## free-standing 8-cation-layer (11-20) slab of hexagonal P-3m1 La2O3, indexing cell 3.9 Å × 3.9 Å × 6.1 Å, H2O uptake of 4 per 41 Å² per side
r²SCAN+rVV10 results
remark: not checked against measurements; some molecules are loosely bound and turn easily; sensitive to the arrangement of H
mean cation–anion bond length in cation layer 7 (numbered from the higher-vacuum-level side): 2.439 angstrom
mean cation–anion bond length in cation layer 8 (numbered from the higher-vacuum-level side): 2.452 angstrom